DFT results

Q: What does DFT-PBEsol give for CoAl2 in P-3m1?
A: The lattice parameter a is 2.755 angstrom, the c lattice constant is 6.067 angstrom, the D_calc is 4.701 g/cm^3, the average distance from each atom to its closest neighbor is 2.431 angstrom and the minimum atomic pair distance r_min is 2.431 angstrom.

Q: What does DFT (r2SCAN) give for the Zn_Al defect in Al2Cu in P-3m1 (12.5% Zn-doped)?
A: The lattice parameter a is 2.804 angstrom, the c lattice constant is 6.221 angstrom, the average of the 12 shortest interatomic distances from the doping site is 2.738 angstrom and the volumetric strain based on volume per atom is -0.913 %.

Task: estimate the DFT-PBE result for YAlO3 in R3.
Answer: lattice parameter a 5.198 angstrom and c lattice constant 15.80 angstrom

Q: What does DFT (LDA) give for the Fe_Pt defect in K2PtS2 in C2/m (sublattice concentration 1/7)?
A: The lattice parameter a is 7.739 angstrom, the lattice parameter b is 9.164 angstrom, the c lattice constant is 3.563 angstrom, the average of the 4 shortest interatomic distances from the doping site is 2.226 angstrom and the volumetric strain based on volume per atom is -0.501 %.

Q: What does rev-vdW-DF2 give for the P_Te defect (next to 3 Ge and 3 Sb) in Ge2SbGaTe5 in P3m1 (5% P-doped)?
A: The lattice parameter a is 4.173 angstrom, the c lattice constant is 16.67 angstrom, the average of the 6 shortest interatomic distances from the doping site is 2.814 angstrom and the volumetric strain based on volume per atom is -1.585 %.

Task: estimate the DFT-PBEsol result for GaAl3Sb4 in R3m.
Answer: lattice parameter a 4.354 angstrom and c lattice constant 42.62 angstrom

Task: estimate the DFT (r2SCAN) result for Mg5Zn2O7 in C2/m.
Answer: lattice parameter a 9.457 angstrom, lattice parameter b 4.221 angstrom and c lattice constant 6.672 angstrom

Task: estimate the DFT-PBE result for Hf3CN2 in P-3m1.
Answer: lattice parameter a 3.238 angstrom and c lattice constant 7.913 angstrom

Q: What does DFT-PBEsol give for Cu4BiAs3S4 in Pm?
A: The lattice parameter a is 5.413 angstrom, the lattice parameter b is 3.860 angstrom, the c lattice constant is 11.49 angstrom, the D_calc is 5.646 g/cm^3, the average distance from each atom to its closest neighbor is 2.290 angstrom and the conventional unit cell angle β is 90.01 °.

Task: estimate the DFT-PBEsol result for Si3CGe2 in P3m1.
Answer: lattice parameter a 3.629 angstrom and c lattice constant 9.083 angstrom

Q: What does DFT-PBE give for the C_Ge defect (site 5 of 6) in SnSi5Ge6 in P3m1 (16.7% C-doped)?
A: The lattice parameter a is 3.900 angstrom, the c lattice constant is 19.30 angstrom, the average of the 4 shortest interatomic distances from the doping site is 2.204 angstrom and the volumetric strain based on volume per atom is -8.680 %.

Q: What does PBE+D3(BJ) give for the Fe_Mo defect in WMoS3Se in P3m1 (sublattice concentration 1/4)?
A: The lattice parameter a is 3.184 angstrom, the c lattice constant is 12.19 angstrom, the average of the 6 shortest interatomic distances from the doping site is 2.334 angstrom and the volumetric strain based on volume per atom is -0.489 %.